DFT results

Calculations on a nitrogen interstitial defect (N_i) in titanium aluminide (TiAl) (No. 123) (energetically preferred site, N with 2 Al and 4 Ti neighbors) with r2SCAN (remark: run without spin, though r2SCAN would give the crystal moments) yield a minimum N-Al distance of 2.04 Å, a minimum N-Ti distance of 2.06 Å and a shortest distance from N to any Ti site of the undistorted host lattice of 1.99 Å.